Calculations on ZnAlBO4 (I-4) (+0.8% (001) biaxial strain) with DFT-r2SCAN yield an ε(0) of 6.8. With DFT-r2SCAN, we obtain for ordered Sc0.5In0.25Al0.25N (Pm) ([010] axis strained uniaxially by -1%) an ε(0) of 12.0.